Calculated properties

Crystal, Case, Method, Remark, Result
monoclinic HfO2, "Sr_Hf defect, charge -1, spin 1/2, about C1 symmetry, nucleus: O with 1 O at 2.09 Å and 4 Hf at 2.18 to 2.43 Å, 2.09 Å from the atom with the most spin", PBEsol on HSE06 geometries, this charge is never the stable one, isotropic ¹⁷O hyperfine constant A_iso -59.5 MHz; uniaxial hyperfine constant b of the oxygen-17 nucleus (A∥ = a + 2b) -60.4 MHz; ¹⁷O NQCC -5.60 MHz; ∫(ρ↑ − ρ↓) dV over the atom's Voronoi cell 0.383 electrons
monoclinic ZrO2, "Mg_Zr–V_O pair, charge +1, spin 1/2, on the O site with 3 Zr at a mean 2.09 Å, about C1 symmetry, nucleus: O with 2 Zr at 2.01 to 2.12 Å and 1 Mg at 2.12 Å, 2.57 Å from the atom with the most spin", r2SCAN on HSE06 geometries, this charge is never the stable one; in a test radical the isotropic part was over 25% off the all-electron value, isotropic ¹⁷O hyperfine constant A_iso -23.9 MHz; uniaxial hyperfine constant b of the oxygen-17 nucleus (A∥ = a + 2b) -16.6 MHz